Computed values

Task: estimate the DFT-PBEsol result for Ca₄AsPF₂ [Pmm2].
Answer: directional harmonic mean hole mass ⟨1/mh*⟩⁻¹ 0.314 m₀, G_Hill 32.29 GPa, aggregate Young's modulus Y (VRH) 81.43 GPa, highest zone-center phonon frequency of the computed cell 331.1 cm^-1, mixing energy relative to Ca₂PF and Ca₂AsF in the Pmmn structure 1.752 meV per atom and Poisson's ratio (Hill) 0.261

Q: What does SG4 give for HgHI [P1] (remark: doubtful)?
A: The directional harmonic mean hole mass ⟨1/mh*⟩⁻¹ is 2.040 m₀.

Q: What does rSCAN give for GaB2NP2 [P3m1]?
A: The directional harmonic mean hole mass ⟨1/mh*⟩⁻¹ is 0.362 m₀.

Q: What does DFT-PBEsol give for Cs2CdGeS4 [I-4]?
A: The directional harmonic mean hole mass ⟨1/mh*⟩⁻¹ is 1.588 m₀, the G_Hill is 10.32 GPa, the aggregate Young's modulus Y (VRH) is 27.53 GPa, the single-crystal elastic constant C11 is 59.71 GPa and the single-crystal elastic constant C12 is 25.98 GPa.

Q: What does DFT-r2SCAN give for LaAu5F8 [I-4m2]?
A: The directional harmonic mean hole mass ⟨1/mh*⟩⁻¹ is 1.860 m₀.

Q: What does DFT-r2SCAN give for ScIn2N3 [P-3m1]?
A: The directional harmonic mean hole mass ⟨1/mh*⟩⁻¹ is 0.429 m₀.

Q: What does r2SCAN+rVV10 give for CdMg6S7 [R3m]?
A: The directional harmonic mean hole mass ⟨1/mh*⟩⁻¹ is 0.668 m₀.

Task: estimate the DFT-r2SCAN result for MgZn₅Te₆ [P3m1].
Answer: directional harmonic mean hole mass ⟨1/mh*⟩⁻¹ 0.308 m₀

Task: estimate the DFT-PBEsol result for Na₂YScSe₂S₂ [P2/m].
Answer: directional harmonic mean hole mass ⟨1/mh*⟩⁻¹ 0.436 m₀, G_Hill 30.52 GPa, aggregate Young's modulus Y (VRH) 75.26 GPa, highest zone-center phonon frequency of the computed cell 281.2 cm^-1, mixing energy relative to Na₂YScSe₄ and Na₂YScS₄ in the P2/m structure 4.401 meV per atom and Poisson's ratio (Hill) 0.233

Task: estimate the r2SCAN+D3(BJ) result for Ag3TeF [R3].
Answer: directional harmonic mean hole mass ⟨1/mh*⟩⁻¹ 0.501 m₀

Q: What does DFT-r2SCAN give for CsNO₂ [Amm2] (remark: doubtful)?
A: The directional harmonic mean hole mass ⟨1/mh*⟩⁻¹ is 2.694 m₀.

Q: What does AM05 give for LaYO₄ [P1]?
A: The directional harmonic mean hole mass ⟨1/mh*⟩⁻¹ is 1.446 m₀ and the mixing energy relative to LaO₂ and YO₂ in the Amm2 structure is 11.73 meV per atom.

Task: estimate the TASK result for K₄ZnNiSe₄ [C2/m] (remark: doubtful).
Answer: directional harmonic mean hole mass ⟨1/mh*⟩⁻¹ 0.672 m₀

Q: What does DFT-PBEsol give for Rb₂CdO₂ [I4/mmm]?
A: The directional harmonic mean hole mass ⟨1/mh*⟩⁻¹ is 1.944 m₀, the G_Hill is 11.89 GPa, the aggregate Young's modulus Y (VRH) is 31.27 GPa, the single-crystal elastic constant C11 is 36.48 GPa and the single-crystal elastic constant C12 is 16.36 GPa.

Q: What does DFT-r2SCAN give for BaZrSiO₅ [C2/c] (remark: doubtful)?
A: The directional harmonic mean hole mass ⟨1/mh*⟩⁻¹ is 2.113 m₀.

Q: What does DFT-PBEsol give for Sr₂PdSe [R3̄m]?
A: The directional harmonic mean hole mass ⟨1/mh*⟩⁻¹ is 0.218 m₀, the G_Hill is 21.98 GPa, the aggregate Young's modulus Y (VRH) is 56.07 GPa, the single-crystal elastic constant C11 is 68.15 GPa and the single-crystal elastic constant C12 is 23.24 GPa.